Computed values

Q: What does rev-vdW-DF2 give for atomic O adsorbed on Si-terminated IrSi(011) (axes b < a < c) precovered with 2.5 OH per nm² (1.57 nm² cell)?
A: The nearest-neighbour O_ads–Si_surf distance is 1.63 angstrom and the nearest-neighbour O_ads–Ir_surf distance is 2.18 angstrom.